crystal & case & functional & remark & result \\
\hline
clean AlN(10-10) & C atom (bonded to H and 2 C; 3.5 Å above the adsorbate-free surface's top heavy atom) of adsorbed Pt(MeCp)Me3 (with a ligand detached from its metal), 1.08 nm⁻² coverage & r²SCAN on r²SCAN+rVV10 geometries & partly dissociated, with a bond stretched by over 18% & Bader effective charge of carbon in the ground state -0.03 e; Bader charge of C with the core hole (hole charge included) -1.23 e; number of electrons gained by the adsorbate on core-hole formation from Bader analysis, which overestimates the charge transfer 0.21 \\
pristine Pd(111) & C atom (in C6H18N3Si; bonded to 3 H and N; 3.3 Å above the adsorbate-free surface's top heavy atom) of reacted SiH(NMe2)3 (split into C6H18N3Si (on Pd) and H (on Pd)), 0.95 nm⁻² coverage & r²SCAN on r²SCAN+rVV10 geometries & other products may be lower & Bader effective charge of carbon in the ground state 0.39 e; Bader charge of C with the core hole (hole charge included) -0.77 e; number of electrons gained by the adsorbate on core-hole formation from Bader analysis, which overestimates the charge transfer 0.52 \\
TaN(100) (cubic, clean, distorted) & C atom (bonded to 3 H and N; one of 3 alike) of intact adsorbed NMe3, 0.65 nm⁻² coverage & r²SCAN on r²SCAN+rVV10 geometries & the thin slab distorts; the surface is metastable, as it has a lower form & Bader effective charge of carbon in the ground state 0.28 e; initial-state ΔBE(C 1s) range across like atoms (max − min) 0.10 eV \\
silanol-terminated SiO2 (α-cristobalite, (101) face) with 4.9 single ≡Si–OH sites per nm² & C atom (in C4H9O2Sb; bonded to H, O and C) of the adsorbed product of the step O-Sb(OEt)2* + H → O-Sb(OEt)(OCHMe)* + H2 (earlier: Sb(OEt)3 binds at O-H and loses OEt as EtOH), 0.61 nm⁻² coverage & r²SCAN on r²SCAN+rVV10 geometries & the product may have lower forms; less sure, as electrons probably drifted into a level that the hole pulls down & Bader charge of C with the core hole (hole charge included) -0.31 e; on-site spin magnetic moment μs of C (XPS final state, with core hole) 0.47 μB; number of electrons gained by the adsorbate on core-hole formation from Bader analysis, which overestimates the charge transfer 0.09 \\
Ru(0001) slab with an ordered (2×2) overlayer of O adatoms in threefold hcp positions (¼ monolayer) & C atom (bonded to O and Cr, and to 3 Ru of the surface; one of 3 alike) of intact adsorbed Cr(CO)6, 0.99 nm⁻² coverage & r²SCAN on r²SCAN+rVV10 geometries & at best metastable, as a reacted form is lower & Bader effective charge of carbon in the ground state 0.42 e; Bader charge of C with the core hole (hole charge included) -0.26 e; number of electrons gained by the adsorbate on core-hole formation from Bader analysis, which overestimates the charge transfer 1.08 \\
a-Al2O3 (7.2 OH/nm²) & C atom (bonded to 3 H and N; one of 4 alike) of intact adsorbed Hf(NEtMe)4, 0.45 nm⁻² coverage & r²SCAN on r²SCAN+rVV10 geometries & one small patch, and a learned potential made the glass; the surface is metastable, as it has a lower form; at best metastable, as a reacted form is lower & Bader effective charge of carbon in the ground state 0.32 e; Bader charge of C with the core hole (hole charge included) -0.78 e; number of electrons gained by the adsorbate on core-hole formation from Bader analysis, which overestimates the charge transfer 0.08; initial-state ΔBE(C 1s) range across like atoms (max − min) 0.54 eV \\
surface-hydroxylated m-HfO2(001) (7.6 OH_br/nm²) & C atom (in C11H24N3Zr; bonded to H and 2 C; one of 4 alike) of reacted ZrCp(NMe2)3 (turned into C11H24N3Zr (with H from the slab, on Hf and O)), 0.95 nm⁻² coverage & r²SCAN on r²SCAN+rVV10 geometries & other products may be lower & Bader effective charge of carbon in the ground state -0.11 e; Bader charge of C with the core hole (hole charge included) -1.24 e; number of electrons gained by the adsorbate on core-hole formation from Bader analysis, which overestimates the charge transfer 0.14; initial-state ΔBE(C 1s) range across like atoms (max − min) 0.20 eV \\
bare (10-10)-oriented β-Si3N4 surface & C atom (in C6H6N; bonded to H and 2 C; one of 4 alike) of reacted aniline (split into C6H6N (on Si) and H (on N)), 0.76 nm⁻² coverage & r²SCAN on r²SCAN+rVV10 geometries & other products may be lower; less sure, as electrons probably drifted into a level that the hole pulls down & Bader charge of C with the core hole (hole charge included) -1.24 e; number of electrons gained by the adsorbate on core-hole formation from Bader analysis, which overestimates the charge transfer 0.23 \\
pristine Mo(110) & C atom (bonded to H and 2 C, and to Mo of the surface; C-C 1.47 Å, C-surface Mo 2.25 Å; one of 2 alike) of intact adsorbed (benzene)(1,3-cyclohexadiene)ruthenium, 0.89 nm⁻² coverage & r²SCAN on r²SCAN+rVV10 geometries & partly dissociated, with a bond stretched by over 18% & Bader effective charge of carbon in the ground state -0.16 e; Bader charge of C with the core hole (hole charge included) -1.20 e; number of electrons gained by the adsorbate on core-hole formation from Bader analysis, which overestimates the charge transfer 0.88; initial-state ΔBE(C 1s) range across like atoms (max − min) 0.19 eV \\
4H-silicon carbide & germanium substitutional on silicon complexed with an oxygen substitutional on carbon, 4H host, complex of charge +2 spanning the C site (4 Si atoms 1.88–1.90 Å away) and the Si site (4 C atoms 1.89–1.90 Å away) & r²SCAN & - & avg. Bader charge (3 C sites, 2.4 Å from defect center) -2.40 e; avg. Bader charge (3 Si sites, 2.5 Å from defect center) 2.81 e; avg. Bader charge (4 C sites, 3.2 Å from defect center) -2.76 e; avg. Bader charge (3 C sites, 3.9 Å from defect center) -2.77 e; avg. Bader charge (3 Si sites, 3.9 Å from defect center) 2.78 e \\
clean wurtzite ZnO(10-10) & C atom (in C5H7O2; bonded to O and 2 C; one of 2 alike) of reacted acetylacetone (enol) (split into C5H7O2 (on Zn) and H (on O)), 0.75 nm⁻² coverage & r²SCAN on r²SCAN+rVV10 geometries & other products may be lower; less sure, as electrons probably drifted into a level that the hole pulls down & Bader charge of C with the core hole (hole charge included) -0.40 e; number of electrons gained by the adsorbate on core-hole formation from Bader analysis, which overestimates the charge transfer 0.28 \\
hydroxylated hexagonal La2O3(0001) with a surface OH concentration of 10.0 × 10¹⁴ cm⁻² & C atom (in CH3Al; bonded to 3 H and Al) of the adsorbed product of the step O-H* + O-AlMe2* → (O)2AlMe* + CH4 (earlier: AlMe3 monomer binds at O-H and loses Me as CH4), 0.83 nm⁻² coverage & r²SCAN on r²SCAN+rVV10 geometries & one of several forms of this termination; the surface is metastable, as it has a lower form; the product may have lower forms & Bader effective charge of carbon in the ground state -0.70 e \\
bare Rh(111) & C atom (in C8H13Pt; bonded to 3 H and Pt; C-Pt 2.02 Å) of the adsorbed product of the step Pt(MeCp)Me3 → Pt(MeCp)Me2* + Me*, coverage 1.01 per nm² & r²SCAN on r²SCAN+rVV10 geometries & the product may have lower forms & Bader effective charge of carbon in the ground state -0.17 e; Bader charge of C with the core hole (hole charge included) -1.04 e; number of electrons gained by the adsorbate on core-hole formation from Bader analysis, which overestimates the charge transfer 0.67 \\
pristine (001) facet of C54-type TiSi2 & C atom (bonded to H and 2 C; one of 4 alike) of intact adsorbed RuCp2, 0.64 nm⁻² coverage & r²SCAN on r²SCAN+rVV10 geometries & the thin slab distorts; the surface is metastable, as it has a lower form; partly dissociated, with a bond stretched by over 18%; a bond of the surface opens & Bader effective charge of carbon in the ground state -0.21 e; number of electrons gained by the adsorbate on core-hole formation from Bader analysis, which overestimates the charge transfer 0.62; initial-state ΔBE(C 1s) range across like atoms (max − min) 0.51 eV \\